First-principles data

At the r²SCAN on r²SCAN+rVV10 geometries level, a C atom (in C4H13N2OSn; bonded to 3 H and N; one of 4 alike) of the adsorbed product of the step O-Sn(NMe2)3* + H2O → O-Sn(NMe2)2(OH)* + HNMe2 (earlier: Sn(NMe2)4 binds at O-H and loses NMe2 as HNMe2) on hydroxylated cubic bixbyite In2O3(111) (3.4 bridging OH/nm²) (coverage 0.56 per nm²) (remark: the product may have lower forms) shows a Bader charge of C (ground state) of 0.27 e, a Bader charge of C (with the core hole, counting its charge) of -0.79 e, an adsorbate's gain of Bader electrons with the core hole (which overstates the charge transfer) of 0.18 and a range of the initial-state C 1s shifts over the like atoms (highest less lowest) of 0.13 eV.